Calculated properties

We ran r2SCAN+rVV10 on a neutral $\mathrm{V_{Cd}}$ center in ordered CdTe$_{0.75}$Se$_{0.25}$ [Pmm2, #25] and found that its change in net spin moment caused by a single vacancy is 0.00 μB.

We ran DFT-r2SCAN on a neutral $\mathrm{V_{O}}$ center in Ti$_2$Si$_2$O$_7$ [C2/m, #12] and found that its change in net spin moment caused by a single vacancy is 0.00 μB.

When a neutral Te vacancy in TlSe-type InGaTe2 [I4/mcm] is calculated with r2SCAN+rVV10, the change in net spin moment caused by a single vacancy is 0.00 μB.

When a neutral $\mathrm{V_{O}}$ center in GaNaGe$_2$O$_6$ [C2/c, #15] is calculated with DFT-HSE06, the change in net spin moment caused by a single vacancy is 0.00 μB.

When a neutral $\mathrm{V_{O}}$ center in AgCaAsO$_4$ [Cmcm, #63] is calculated with DFT-r2SCAN, the change in net spin moment caused by a single vacancy is 0.00 μB.

We ran DFT-r2SCAN on a neutral $\mathrm{V_{O}}$ center in perovskite TcCaO$_3$ and found that its change in net spin moment caused by a single vacancy is 0.00 μB.

When a neutral $\mathrm{V_{N}}$ center in AgY$_3$N [Imma, #74] is calculated with DFT-r2SCAN, the change in net spin moment caused by a single vacancy is 0.00 μB.

When a neutral $\mathrm{V_{O}}$ center in ordered Ba$_{0.75}$Sr$_{0.25}$O [Pm$\bar{3}$m, #221] is calculated with DFT-r2SCAN, the change in net spin moment caused by a single vacancy is 1.04 μB.